{"formula": "GeSb₂Te₄", "case": "2D sheet", "xc": "MS2", "remark": "doubtful", "E_vac − E_CBM [eV]": 4.66}
{"formula": "SnZrTiS₆", "case": "2D sheet", "xc": "DFT-r2SCAN", "E_vac − E_CBM [eV]": 5.96}
{"formula": "Sb₂S₃", "case": "2D sheet", "xc": "optB88-vdW", "E_vac − E_CBM [eV]": 5.56}
{"formula": "BiSbTe3", "case": "sheet, +1.5% biaxial strain in its plane", "xc": "DFT-PBE", "E_vac − E_CBM [eV]": 4.64}